When hexagonal CoNi$_{3}$ in P$\bar{6}$m2, No. 187 ((0001) in-plane biaxial strain of +1%) is calculated with CHGNet 0.3.0 (machine-learned potential), the volume per atom is 11 Å^3/atom.
When monoclinic BaAl$_{2}$ZrO$_{6}$ in P2$_{1}$/c, No. 14 ((001) in-plane biaxial strain of -2.4%) is calculated with DFT (r2SCAN), the longest Zr bond length in the first coordination shell is 2.304 angstrom and the strain perpendicular to the (001) plane is 2.333 %.